Calculated properties

compound; functional; remark; result
S hopping along Si⁴⁺-O-Al(for Si⁴⁺) in amorphous SiO2, model B (across 2: Si-O-Si 117°) at -2.1% strain with charge -1; r2SCAN (CP2K, relaxed, arrangements: 3); -; energy change ΔE of the diffusion jump -0.150 eV
P hop along Si³⁺–O–Si³⁺ across site 19 (∠Si–O–Si = 138°) in model C of the SiO₂/Si(110) interface; HSE06 (CP2K, on a learned potential's structure, auxiliary basis: admm-tz2p); -; energy change ΔE of the diffusion jump -0.02 eV
C hopping along NH(for O)-Si⁴⁺-O at a Si(001)/SiO2 interface, model B (around 26: Si-O-Si 151° and 121°); HSE06 (CP2K, on relaxed structures, arrangements: 3); -; energy change ΔE of the diffusion jump 2.16 eV
Ga hopping along Si⁴⁺-O-Si⁴⁺ in amorphous SiO2 with an oxygen vacancy (across 47: Si-O-Si 167°); r2SCAN (VASP, on a learned potential's structure, spin orbit: False); -; energy change ΔE of the diffusion jump -1.06 eV
interfacial H diffusion step along O-Si⁴⁺-O in thick Si(001)/SiO₂ (model D, site 16, θ(Si-O-Si) = 131° and 139°, q = +1); r2SCAN (VASP, on a learned potential's structure); -; energy change ΔE of the diffusion jump 0.460 eV
Pt migration along the O-Si⁴⁺-O pathway at the Si(110)/SiO₂ interface under -0.1% strain (model G, around site 18, Si-O-Si angles 137° and 153°); HSE06 (VASP, on relaxed structures, arrangements: 3); -; energy change ΔE of the diffusion jump 1.48 eV
Si migration along the Si⁰-Si³⁺-O path at the Si(110)/SiO₂ interface (model A, entry 7, Si-Si bond length 2.34 Å, Si-O-Si bond angle 131°); r2SCAN (VASP, on a learned potential's structure); -; energy change ΔE of the diffusion jump 0.260 eV
B hopping along Si¹⁺-Si³⁺-O at a thick rough Si(001)/SiO2 interface, model C (entry 20: Si-Si 2.29 Å, Si-O-Si 135°); PET-MAD (a learned potential); -; energy change ΔE of the diffusion jump -0.450 eV
antimony atom moving along the Si⁰–Si³⁺–O pathway in model A of the interface between (001) silicon and SiO₂ (entry 5, with Si–Si distance 2.33 Å and Si–O–Si angle 131°); HSE06; the structure didn't stay intact; energy change ΔE of the diffusion jump 1.68 eV
As jump along Si⁺–Si²⁺–O in SiO₂/Si(110) interface model C at a strain of -1.2% (entry 38, d(Si–Si) = 2.36 Å, ∠Si–O–Si = 139°); HSE06 (VASP, on relaxed structures, force limit: 0.015, spin orbit: False); -; energy change ΔE of the diffusion jump 0.580 eV
Si⁰–Ge–CH₂ hop of germanium, with Ge in place of Si³⁺ and CH₂ in place of oxygen, in model G of the interface between (110) silicon and SiO₂ (entry path 7, Si–Si bond length 2.42 Å, Si–O–Si bond angle 128°) subjected to +4.0% strain; r2SCAN (VASP, on a learned potential's structure, cutoff ev: 600, mesh: 3, spin orbit: False); -; energy change ΔE of the diffusion jump 0.04 eV
C migration along the Si⁰-Si³⁺-O path at the Si(110)/SiO₂ interface (model H, entry 38, Si-Si bond length 2.33 Å, Si-O-Si angle 137°); HSE06 (VASP, on relaxed structures, arrangements: 3); -; energy change ΔE of the diffusion jump 3.95 eV
O→(NH)_O hop of C across Hf_Si (Hf for Si⁴⁺) at the Si(110)–SiO₂ boundary (model A, site 8, θ(Si–O–Si) = 129°, 153°); r2SCAN (VASP, relaxed, cutoff ev: 600, force limit: 0.02); -; energy change ΔE of the diffusion jump -2.09 eV
Si hopping along Si⁰-Si²⁺-NH(for O) at a Si(001)/SiO2 interface, model A (entry 19: Si-Si 2.35 Å, Si-O-Si 139°); HSE06 (CP2K, on relaxed structures, arrangements: 3); -; energy change ΔE of the diffusion jump -0.710 eV
single Ge diffusion step at +4.0% strain across the O–C–O unit, with C in place of Si(IV), at the SiO₂-on-Si(110) boundary (structural model A, around site 12, 131° and 129° Si–O–Si bridges); PET-MAD (a learned potential); -; "energy change ΔE of the diffusion jump 0.09 eV; migration energy barrier 1.68 eV"
palladium migration via Si³⁺–Si³⁺–O in Si(001)/SiO₂ interface model B (entry 1, d(Si–Si) = 2.26 Å, ∠Si–O–Si = 123°) at strain ε = +1.4%; HSE06; -; "energy change ΔE of the diffusion jump 1.24 eV; migration energy barrier 1.25 eV"
S jump along Si(0)-Si(2+)-O in model A of the SiO₂/Si(001) interface (entry 30, with Si-Si bond length 2.39 Å and Si-O-Si bond angle 141°); HSE06; -; energy change ΔE of the diffusion jump 1.54 eV